{"formula": "Ba2SrSc2S6", "sg": "I4mm", "xc": "PBEsol", "remark": "doubtful: the cell and its end members may not have kept one structure", "energy of mixing from Ba3Sc2S6 and Sr3Sc2S6 in the Fmmm structure [meV/atom]": 12.89}